{"compound": "bare copper(111)", "system": "reaction HfCp(OMe)3 → Hf(OMe)3* + C5H5* (HfCp(OMe)3 = (cyclopentadienyl)trimethoxohafnium), 0.88 nm² surface unit cell, gas-phase pressure of 10 Pa", "method": "transition-state theory on r2SCAN+rVV10", "remark": "this method missed its lab check on sticking probabilities; crowded by its periodic images; with estimated vibrations", "Arrhenius activation energy for reaction from the adsorbed state (250 °C) [eV]": 0.72, "log10(A / s⁻¹) for the reaction from the adsorbed state at 250 °C": 12.6, "log10 of the forward rate constant from the adsorbed state (s⁻¹) at 250 °C": 5.6, "log10 of the back-reaction rate constant in s⁻¹ at 250 °C": 2.8, "log10 of the forward rate per site in s⁻¹ at 250 °C, ignoring the reverse reaction": 1.7}
{"compound": "bare TiN(100)", "system": "reaction Mo(NtBu)2(NMe2)2 → Mo(NtBu)2(NMe2)* + NMe2* (Mo(NtBu)2(NMe2)2 = bis(tert-butylimido)bis(dimethylamido)molybdenum) at a full inhibitor layer of pyridine (bound by pyridine → C5H4N* + ½ H2; 4.5 per nm²), less one molecule per cell,, 1.78 nm² cell, gas at 10 Pa", "method": "transition-state theory on rev-vdW-DF2//r2SCAN+rVV10", "remark": "not checked against measurements; from a constrained structure, not a true saddle; with estimated vibrations", "Arrhenius activation energy for reaction from the adsorbed state (250 °C) [eV]": 1.36, "log10 of the forward rate constant from the adsorbed state (s⁻¹) at 250 °C": -4.5, "log10 of the forward rate per site in s⁻¹ at 250 °C, ignoring the reverse reaction": -15.2}
{"compound": "amorphous SiO2 surface with an OH density of 4.1 nm⁻²", "system": "reaction O-H* + Hf(NO3)4 → O-Hf(NO3)3* + HNO3 at a full inhibitor layer of (dimethylamino)trimethylsilane (bound by SiMe3(NMe2) + H* → SiC3H9* + C2H7N; 2.8 per nm²), less one molecule per cell,, 1.45 nm² surface unit cell, gas-phase pressure of 10 Pa", "method": "transition-state theory on ωB97M-V//r2SCAN+rVV10", "remark": "not checked against measurements; one patch of a glass that a learned potential made; the slab has a lower form; with estimated vibrations", "Arrhenius activation energy for reaction from the adsorbed state (250 °C) [eV]": 0.38, "log10 of the forward rate constant from the adsorbed state (s⁻¹) at 250 °C": 9.5, "log10 of the back-reaction rate constant in s⁻¹ at 250 °C": 12.2, "Arrhenius desorption energy E_des of the gaseous product, T = 250 °C [eV]": 0.78, "log10 k_des (k_des in s⁻¹) for the gaseous product at 250 °C": 10.5, "log10 of the reactive uptake coefficient at 250 °C": -2.4}
{"compound": "bare Ru(0001)", "system": "reaction HfCp2Me2 → C12H15Hf* + H* (by C-H scission; HfCp2Me2 = bis(cyclopentadienyl)dimethylhafnium) at a full inhibitor layer of pyridine (bound by pyridine → pyridine*; 2.5 per nm²), less one molecule per cell,, 1.57 nm² cell, gas at 10 Pa", "method": "transition-state theory on optB88-vdW//r2SCAN+rVV10", "remark": "not checked against measurements; with estimated vibrations", "Arrhenius activation energy for reaction from the adsorbed state (250 °C) [eV]": 0.40, "log10 of the forward rate constant from the adsorbed state (s⁻¹) at 250 °C": 9.2, "log10 of the back-reaction rate constant in s⁻¹ at 250 °C": 3.7, "log10 of the reactive uptake coefficient at 250 °C": 0.0}
{"compound": "amorphous HfO2 surface with an OH density of 6.7 nm⁻²", "system": "reaction O-H* + Hf(NEtMe)4 → O-Hf(NEtMe)3* + HNEtMe (Hf(NEtMe)4 = tetrakis(ethylmethylamido)hafnium) at a full inhibitor layer of bis(dimethylamino)dimethylsilane (bound by SiMe2(NMe2)2 + H* → SiC4H12N* + C2H7N; 1.7 per nm²), 1.19 nm² surface unit cell, gas-phase pressure of 10 Pa", "method": "transition-state theory on HSE06-D3(BJ)//r2SCAN+rVV10", "remark": "not checked against measurements; a surface atom is drawn up, over an unknown barrier; an unconfirmed saddle; one patch of a glass that a learned potential made; with estimated vibrations", "Arrhenius activation energy for reaction from the adsorbed state (250 °C) [eV]": 1.78, "log10 of the forward rate constant from the adsorbed state (s⁻¹) at 250 °C": -6.1, "log10 of the back-reaction rate constant in s⁻¹ at 250 °C": 3.5, "log10 of the reactive uptake coefficient at 250 °C": -16.6}
{"compound": "bare tungsten(110)", "system": "reaction Hf(OiPr)4 → C12H27HfO4* + H* (by C-H scission; Hf(OiPr)4 = tetraisopropoxohafnium) at a full inhibitor layer of (dimethylamino)trimethylsilane (bound by SiMe3(NMe2) → SiC5H14N* + ½ H2; 2.0 per nm²), 1.48 nm² surface unit cell, gas-phase pressure of 10 Pa", "method": "transition-state theory on r2SCAN+rVV10", "remark": "not checked against measurements; an unconfirmed saddle; the inhibitors move aside, over an unknown barrier; with estimated vibrations", "Arrhenius activation energy for reaction from the adsorbed state (250 °C) [eV]": 1.07, "log10(A / s⁻¹) for the reaction from the adsorbed state at 250 °C": 9.6, "log10 of the forward rate constant from the adsorbed state (s⁻¹) at 250 °C": -0.6, "log10 of the back-reaction rate constant in s⁻¹ at 250 °C": 5.2, "log10 of the reactive uptake coefficient at 250 °C": -13.5}
{"compound": "bare molybdenum(110)", "system": "reaction Mo(CO)6 → Mo(CO)5* + CO* at a full inhibitor layer of butylamine (bound by BuNH2 → C4H10N* + ½ H2; 5.9 per nm²), 1.54 nm² surface unit cell, gas-phase pressure of 10 Pa", "method": "transition-state theory on r2SCAN+rVV10", "remark": "not checked against measurements; from a constrained structure, not a true saddle; the inhibitors move aside, over an unknown barrier; the top may be a constrained point on the way into the layer; with estimated vibrations", "Arrhenius activation energy for reaction from the adsorbed state (250 °C) [eV]": 2.91, "log10(A / s⁻¹) for the reaction from the adsorbed state at 250 °C": 9.4, "log10 of the forward rate constant from the adsorbed state (s⁻¹) at 250 °C": -18.6, "log10 of the reactive uptake coefficient at 250 °C": -32.3}
{"compound": "non-crystalline Si3N4 with 4.3 surface NH2 and 4.3 surface NH per square nanometer", "system": "reaction N-H* + HfCl4 → N-HfCl3* + HCl at a full inhibitor layer of acetic acid (bound by AcOH + NH2* → C2H3O2* + NH3; 4.3 per nm²), less one molecule per cell,, 1.16 nm² surface unit cell, gas-phase pressure of 10 Pa", "method": "transition-state theory on ωB97M-V//r2SCAN+rVV10", "remark": "not checked against measurements; its edge-sharing tetrahedra may be unusually reactive; one patch of a glass that a learned potential made; the slab has a lower form; with estimated vibrations", "Arrhenius activation energy for reaction from the adsorbed state (250 °C) [eV]": 1.63, "log10 of the forward rate constant from the adsorbed state (s⁻¹) at 250 °C": -2.6, "log10 of the back-reaction rate constant in s⁻¹ at 250 °C": 12.2, "log10 of the reactive uptake coefficient at 250 °C": 0.0}
{"compound": "amorphous Al2O3 surface with an OH density of 7.2 nm⁻²", "system": "reaction C6H5S* + H2 → PhSH + H* at a full inhibitor layer of benzenethiol (bound by PhSH + OH* → C6H5S* + H2O; 2.7 per nm²), 1.11 nm² surface unit cell, gas-phase pressure of 10 Pa", "method": "transition-state theory on r2SCAN+rVV10", "remark": "this method missed its lab check on layers' densities and losses; a higher saddle may lie on the way; includes a surface proton's move; one patch of a glass that a learned potential made; other bonds change too; the reference surface relaxed to a lower form; the slab has a lower form", "Arrhenius activation energy for reaction from the adsorbed state (250 °C) [eV]": 1.24, "log10(A / s⁻¹) for the reaction from the adsorbed state at 250 °C": 11.1, "log10 of the forward rate constant from the adsorbed state (s⁻¹) at 250 °C": -0.9}